hexagonal boron nitride, pair made of antisite N on the B sublattice and antisite B on the N sublattice, at the measured lattice, charge 0, atom: B with 2 N at 1.34 to 1.44 Å and 1 B at 1.67 Å, 1.1 Å from the defect | PBEsol ΔSCF on r2SCAN geometries (remark: such values missed their lab check, which had only other elements) | ΔBE(B 1s) vs. defect-free bulk -1.59 eV